{"compound": "O interstitial near the SiO2/4H-SiC(1-100) interface", "system": "5.5 Å from interface 2 inside 4H-SiC, 1 C + 1 Si bonds in charge state 0, 4 Si bonds in charge state -2", "method": "HISS", "remark": "one site in one model; a metastable level in HSE06; its depth differs with its charge; the same calculation in HSE06 missed its lab check", "transition level above valence band of 4H-SiC (-1/-2) [eV]": 1.95}